Calculated properties

Calculations on GeS [R3m] (biaxially strained by -1.5% in the (0001) plane) with AM05 yield a strain energy per atom of 3.203 meV atom⁻¹ and a direction-averaged in-plane stress σip (positive for tension) of -1.793 GPa.
Calculations on InGa₃Se₃S [P3m1] (biaxially strained by -2% in the (0001) plane) with optB88-vdW yield an effective mass of electrons of 0.13 mₑ.